GGA-PBEsol run on ordered Mg0.4Hg0.2Zn0.4S (space group R3m, #160) finished: Debye temperature from elastic wave velocities = 272.7 K
r²SCAN run on Al2AsGaN2 (space group P2_1, #4) (remark: without LO-TO splitting) finished: top zone-centre optical mode = 668 cm⁻¹
vdW-DF-cx run on boron bromide (space group P6_3/m, #176), at p = 2 GPa (remark: without LO-TO splitting) finished: top zone-centre optical mode = 795 cm⁻¹
GGA-PBEsol run on Al5P2AsBi2 (space group C2) finished: bulk modulus B = 64 GPa
GGA-PBEsol run on CoLuOP (space group P4/nmm, #129), biaxially strained by +1.5% in the (001) plane finished: volume = 14 Å³/atom
r²SCAN run on VSi2C3 (space group P3m1) finished: total magnetic moment per atom = 0.2 Bohr magnetons per atom
PET-MAD-S 1.6 (machine-learned potential) run on Cl3FHg2Tl4 (space group C222, #21) finished: formation energy = -1.0 eV per atom
r²SCAN run on ordered Rb0.5Na0.5AgTe (space group P-3m1, #164) finished: hole effective mass mh* harmonically averaged over directions = 0.197 m_e
PET-OMAD-S (machine-learned potential) run on Cl6RbSn2Tl (space group R3, #146) finished: second-order elastic constant C44 = 4.58 GPa, VRH Poisson's ratio = 0.414, polycrystalline longitudinal sound velocity = 2.001 km/s, S-wave velocity of the polycrystalline material = 0.765 km/s, Debye temperature from elastic wave velocities = 81.43 K
HSE06+D3 run on CdI2-type silicon(IV) sulfide, biaxially strained by +3% in the (0001) plane finished: lowest q = 0 optical phonon frequency ν_opt (minus sign if imaginary) = 238.4 cm⁻¹
GGA-PBEsol run on FrK2F3 (space group P-3m1) finished: second-order elastic constant C33 = 43.44 GPa, second-order elastic constant C44 = 18.04 GPa, VRH Poisson's ratio = 0.280, polycrystalline longitudinal sound velocity = 3.273 km/s, S-wave velocity of the polycrystalline material = 1.811 km/s, Debye temperature from elastic wave velocities = 215.4 K
mBEEF run on palladium (space group Fm-3m, #225), under biaxial strain of +1.6% in the (110) plane, other dimensions fixed finished: calculated VBM–CBM gap = 0.0 eV [lab value: unstrained Pd (Fm-3m): band gap 0 eV (a metal, no gap)]
B1WC run on F2INa3 (space group P-3m1, #164) (remark: without LO-TO splitting) finished: top zone-centre optical mode = 288 cm⁻¹
r²SCAN run on Ag3NaSe4Si (space group P-43m, #215) finished: lowest q = 0 optical phonon frequency ν_opt (minus sign if imaginary) = -35.74 cm⁻¹, optical birefringence (extraordinary minus ordinary) = 0.000
LDA run on AlInO6SnSr (space group R3, #146) (remark: doubtful) finished: hole effective mass mh* harmonically averaged over directions = 2.485 m_e
GGA-PBEsol run on CaIn2Mg (space group Fm-3m, #225) finished: polycrystalline longitudinal sound velocity = 3.729 km/s, S-wave velocity of the polycrystalline material = 2.046 km/s, Debye temperature from elastic wave velocities = 233.6 K
MACE-MPA-0 (machine-learned potential) run on ordered Cd0.2Hg0.8Se0.8Te0.2 (space group I-4m2, #119) finished: GH = 13.56 GPa, Hill Young's modulus EH = 36.38 GPa, second-order elastic constant C11 = 62.23 GPa, second-order elastic constant C12 = 21.23 GPa, second-order elastic constant C13 = 33.25 GPa, second-order elastic constant C33 = 45.10 GPa
LDA run on ordered Hf0.75Ti0.25O2 (space group C2/m, #12), biaxially strained by -1.6% in the (001) plane finished: calculated VBM–CBM gap = 2.6 eV
GGA-PBEsol run on Ge5SiW3 (space group C2, #5) finished: volume = 15 Å³/atom
GGA-PBEsol run on FePtRhV (space group Pmmm, #47) (remark: doubtful) finished: VRH Poisson's ratio = 0.249, polycrystalline longitudinal sound velocity = 5.818 km/s, S-wave velocity of the polycrystalline material = 3.365 km/s, Debye temperature from elastic wave velocities = 471.3 K
HSE run on AlC2SnY6 (space group Fm-3m, #225) finished: VRH Poisson's ratio = 0.172, polycrystalline longitudinal sound velocity = 6.037 km/s, S-wave velocity of the polycrystalline material = 3.798 km/s, Debye temperature from elastic wave velocities = 436.6 K
PET-OMAD-S+D3(BJ) (machine-learned potential) run on ordered Cu2ZrSe2.5S0.5 (space group Cm, #8) finished: formation energy = -0.8 eV per atom
r²SCAN run on GaAlN2 (space group P4/nmm), +0.8% biaxial strain in the (001) plane finished: out-of-plane strain normal to (001) = -0.700 %
GAM run on Ba2BiKO5 (space group Immm, #71) (remark: doubtful: it includes the strain energy of another functional's geometry) finished: formation energy = -1.6 eV per atom
r²SCAN run on ordered Ti0.5Zr1.5Pd (space group P4mm, #99) finished: lattice parameter a = 3.268 angstrom, unit cell dimension c = 10.68 angstrom, D_calc = 7.778 g cm⁻³, average nearest-neighbor distance = 2.847 angstrom, average distance from Ti to its 14 nearest neighbors = 3.055 angstrom
OFR2 run on MoO6RbTe (space group P312, #149) finished: density of states within about 0.2 eV of the Fermi energy = 0.195 states/eV per atom
HSE run on GeSi7 (space group Cmm2), on the lattice of SnSi7 finished: calculated VBM–CBM gap = 0.6 eV
r²SCAN run on LuNaPo2 (space group R-3m, #166), uniaxial [11-20] strain of +1.6% finished: ε(0) = 16
PET-OMAD-S (machine-learned potential) run on Zn8SeTe7 (space group P3m1) (remark: without LO-TO splitting) finished: top zone-centre optical mode = 217 cm⁻¹
PET-OMat-S (machine-learned potential) run on YZrAl6 (space group P-6m2) finished: formation energy = -0.4 eV per atom
PET-OMAD-S (machine-learned potential) run on ordered Sn0.5Ge0.5O2 (space group I-4m2, #119), biaxially strained by -1% in the (001) plane finished: volume = 12 Å³/atom
GGA-PBEsol run on AgB2CuS2Se2 (space group C2, #5), under biaxial strain of +1.6% in the (010) plane, other dimensions fixed finished: ε(0) = 11